DFT results

r²SCAN run on NiPdGe2O8 [No. 44] finished: calculated density = 6.378 g/cc, mean nearest-neighbor separation = 1.877 angstrom, cell parameter a = 6.214 angstrom, lattice parameter b = 6.243 angstrom, cell length c = 5.883 angstrom, mean Ge-site bond distance (CN = 6) = 1.885 angstrom
GGA-PBEsol run on MnCo3Ga4 [No. 123] finished: calculated density = 9.001 g/cc, mean nearest-neighbor separation = 2.470 angstrom, cell parameter a = 2.788 angstrom, cell length c = 12.12 angstrom, mean Co-site bond distance (CN = 8) = 2.458 angstrom
r²SCAN run on ScNb3Co8 [R3m] finished: calculated density = 8.795 g/cc, mean nearest-neighbor separation = 2.486 angstrom, cell parameter a = 4.735 angstrom, cell length c = 23.20 angstrom, mean Nb-site bond distance (CN = 16) = 2.803 angstrom
r²SCAN run on ZrTiCo2 [No. 131] finished: calculated density = 7.146 g/cc, mean nearest-neighbor separation = 2.648 angstrom, cell parameter a = 6.215 angstrom, cell length c = 6.183 angstrom
GGA-PBEsol run on Y3Fe2B2N3 [No. 139], AFM, alternating (101) planes finished: calculated density = 6.264 g/cc, mean nearest-neighbor separation = 1.975 angstrom
r²SCAN run on Ba2ScBiO6 [No. 123], P4/mmm ordering, 67% unlike pairs finished: calculated density = 6.966 g/cc, mean nearest-neighbor separation = 2.263 angstrom
r²SCAN run on Ti8Fe6CoIr [I4/mmm] (remark: doubtful) finished: calculated density = 7.538 g/cc, mean nearest-neighbor separation = 2.567 angstrom, cell parameter a = 4.222 angstrom, cell length c = 23.95 angstrom, mean Co-site bond distance (CN = 14) = 2.790 angstrom
r²SCAN run on MoCu3 [Pm-3n] finished: calculated density = 8.893 g/cc, mean nearest-neighbor separation = 2.444 angstrom, cell parameter a = 4.748 angstrom, minimum Mo–neighbor distance d_min = 2.654 angstrom
rVV10 run on Ta2Re2S3Te5 [No. 156] finished: calculated density = 8.444 g/cc, mean nearest-neighbor separation = 2.657 angstrom, cell parameter a = 3.552 angstrom, cell length c = 26.43 angstrom, mean Ta-site bond distance (CN = 6) = 2.739 angstrom
HSE06+D3 run on C10H4F2O2Te [No. 62] finished: calculated density = 2.247 g/cc, mean nearest-neighbor separation = 1.274 angstrom, lattice parameter b = 11.27 angstrom, mean Te-site bond distance (CN = 2) = 2.041 angstrom
r²SCAN run on CrZr2NbN4 [No. 119] finished: calculated density = 7.138 g/cc, mean nearest-neighbor separation = 2.187 angstrom, cell parameter a = 4.480 angstrom, cell length c = 8.888 angstrom, mean Zr-site bond distance (CN = 6) = 2.251 angstrom
r²SCAN+rVV10 run on Co3NiAl4 [No. 156] finished: calculated density = 5.604 g/cc, mean nearest-neighbor separation = 2.490 angstrom, cell parameter a = 2.661 angstrom, cell length c = 16.59 angstrom, mean Ni-site bond distance (CN = 12) = 2.562 angstrom
r²SCAN run on Ga5N3As2 [C2] finished: calculated density = 5.914 g/cc, mean nearest-neighbor separation = 2.070 angstrom, cell parameter a = 10.98 angstrom, lattice parameter b = 4.963 angstrom, cell length c = 7.800 angstrom, β (conventional cell) = 134.4 degrees
r²SCAN run on InPbGaF6 [P312] finished: calculated density = 5.135 g/cc, mean nearest-neighbor separation = 2.067 angstrom, cell parameter a = 6.007 angstrom, cell length c = 5.235 angstrom, mean Pb-site bond distance (CN = 6) = 2.457 angstrom
GGA-PBEsol run on MnAu4CuGa2 [No. 123] (remark: not the ground state) finished: calculated density = 14.03 g/cc, mean nearest-neighbor separation = 2.724 angstrom, cell parameter a = 4.596 angstrom, mean Au-site bond distance (CN = 8) = 2.725 angstrom
rev-vdW-DF2 run on AuNCO [No. 6] finished: calculated density = 6.837 g/cc, mean nearest-neighbor separation = 1.421 angstrom, cell parameter a = 3.506 angstrom, lattice parameter b = 6.172 angstrom, cell length c = 5.365 angstrom, β (conventional cell) = 90.17 degrees
HSE run on In2Ga3N5 [Cm] finished: calculated density = 6.542 g/cc, mean nearest-neighbor separation = 1.988 angstrom, cell parameter a = 10.97 angstrom, lattice parameter b = 3.307 angstrom, cell length c = 8.155 angstrom, β (conventional cell) = 119.2 degrees
HSE run on NaHg2AlS4 [I-42m] finished: calculated density = 4.941 g/cc, mean nearest-neighbor separation = 2.392 angstrom, cell parameter a = 6.078 angstrom, cell length c = 10.54 angstrom, mean Na-site bond distance (CN = 4) = 2.721 angstrom
r²SCAN run on Ru3Ni3GeSi5 [No. 99] finished: calculated density = 7.675 g/cc, mean nearest-neighbor separation = 2.367 angstrom, cell parameter a = 3.128 angstrom, cell length c = 15.31 angstrom, first-shell ⟨d⟩ at the Ru site = 2.662 angstrom
r²SCAN run on In5C3As [P63mc] finished: calculated density = 6.582 g/cc, mean nearest-neighbor separation = 2.317 angstrom, cell parameter a = 3.845 angstrom, cell length c = 27.00 angstrom, mean As-site bond distance (CN = 4) = 2.569 angstrom
r²SCAN run on NbGe2O6 [No. 162] finished: calculated density = 6.059 g/cc, mean nearest-neighbor separation = 1.919 angstrom, cell parameter a = 4.874 angstrom, cell length c = 4.451 angstrom, mean Nb-site bond distance (CN = 6) = 2.061 angstrom
HSE run on MgZn3Se4 [Cm], Cm order with 46% unlike pairs finished: calculated density = 4.644 g/cc, mean nearest-neighbor separation = 2.481 angstrom, cell parameter a = 13.34 angstrom, lattice parameter b = 8.149 angstrom, cell length c = 9.706 angstrom, β (conventional cell) = 133.3 degrees
r²SCAN run on W2Ir3Co3 [No. 6] finished: calculated density = 17.55 g/cc, mean nearest-neighbor separation = 2.590 angstrom, cell parameter a = 5.342 angstrom, lattice parameter b = 4.278 angstrom, cell length c = 5.348 angstrom, β (conventional cell) = 119.8 degrees
GGA-PBEsol run on GeSnPAs [No. 24] finished: calculated density = 5.380 g/cc, mean nearest-neighbor separation = 2.477 angstrom, cell parameter a = 6.642 angstrom, lattice parameter b = 6.799 angstrom, cell length c = 8.126 angstrom, mean Ge-site bond distance (CN = 4) = 2.400 angstrom